DFT results

Q: What does r2SCAN+rVV10//rev-vdW-DF2 give for the reaction acac* + NH3* → Hacac* + NH2* on Ru(0001) (Hacac: acetylacetone (enol), acac: acetylacetonate) (remark: not checked against measurements)?
A: The reaction energy with each species adsorbed separately is 0.44 eV.